Computed values

Q: What does PET-OMat-S (machine-learned potential) give for the (001) surface of Pt<sub>2</sub>W (#63) (9.0 Å thick layer)?
A: The surface energy is 1.9 J/m2.